Computed values

r2SCAN+U gives Cs2CuPu3O12 in P-1 a nearest neighbours (Pu–O) of 1.81 Å, a nearest neighbours (Cu–O) of 1.92 Å and a nearest neighbours (Cs–O) of 3.17 Å.
r²SCAN predicts that DyNiIn in P-62m has a nearest neighbours (Ni–In) of 2.65 Å and a nearest neighbours (Dy–Ni) of 2.92 Å.
r²SCAN gives Sc4IrTe in Pnma a nearest neighbours (Sc–Ir) of 2.69 Å and a nearest neighbours (Sc–Te) of 2.98 Å.
r²SCAN predicts that InRh2Sc2 in Immm has a nearest neighbours (Rh–Rh) of 2.60 Å, a nearest neighbours (Rh–In) of 2.69 Å and a nearest neighbours (Sc–Rh) of 2.69 Å.
r2SCAN+U predicts that Cu2GaO7PrSr2 in Ima2 has a nearest neighbours (Ga–O) of 1.83 Å, a nearest neighbours (Cu–O) of 1.95 Å, a nearest neighbours (Pr–O) of 2.47 Å and a nearest neighbours (Sr–O) of 2.47 Å.
r²SCAN gives K3O6PmTm2 in C2/m a nearest neighbours (Tm–O) of 2.27 Å, a nearest neighbours (Pm–O) of 2.37 Å and a nearest neighbours (K–O) of 2.72 Å.
r²SCAN gives B3Co7Gd2 in P6/mmm a nearest neighbours (Co–B) of 2.05 Å, a nearest neighbours (Co–Co) of 2.43 Å and a nearest neighbours (Gd–Co) of 2.88 Å.
r²SCAN predicts that GaPdY4 in C2/c has a nearest neighbours (Y–Pd) of 2.81 Å and a nearest neighbours (Y–Ga) of 3.00 Å.
r²SCAN gives InPt6Rh5 in Cmmm a nearest neighbours (Rh–Rh) of 2.70 Å, a nearest neighbours (Pt–Pt) of 2.73 Å, a nearest neighbours (Rh–Pt) of 2.73 Å and a nearest neighbours (Rh–In) of 2.78 Å.
r2SCAN+rVV10 predicts that Cs3Se4U in P2/c has a nearest neighbours (U–Se) of 2.70 Å and a nearest neighbours (Cs–Se) of 3.41 Å.
r2SCAN+rVV10 gives C5H5N5 in P21/c a nearest neighbours (C–H) of 1.08 Å and a nearest neighbours (C–N) of 1.31 Å.
r2SCAN+rVV10 gives AgSTeY in P21 a nearest neighbours (Ag–S) of 2.65 Å, a nearest neighbours (Y–S) of 2.73 Å and a nearest neighbours (Ag–Te) of 2.78 Å.
r²SCAN gives HfF4 in P21/c a nearest neighbours (Hf–F) of 2.03 Å.
r2SCAN+rVV10 gives BaSbSc in I4/mmm a nearest neighbours (Sc–Sb) of 3.08 Å and a nearest neighbours (Ba–Sb) of 3.51 Å.
r²SCAN gives NPdTa3 in Cmcm a nearest neighbours (Ta–N) of 2.13 Å and a nearest neighbours (Ta–Pd) of 2.73 Å.
r²SCAN predicts that sodium aluminum molybdate in P-3m1 has a nearest neighbours (Mo–O) of 1.72 Å, a nearest neighbours (Al–O) of 1.88 Å and a nearest neighbours (Na–O) of 2.51 Å.